First-principles data

| compound | space group | method | result |
|---|---|---|---|
| bismuth nickel telluride BiNi2Te2 | P63/mmc | r2SCAN+rVV10 | electron occupation of the 5s subshell per tellurium atom 1.9; DOS-weighted average of E − EF over occupied Te 5s states -11.54 eV; electron occupation of the 5p subshell per tellurium atom 4.2; DOS-weighted average of E − EF over occupied Te 5p states -3.30 eV |
| intermetallic Ba2Pt2Ga3Sn | Cm | r2SCAN | ΔHf -0.79 eV/atom |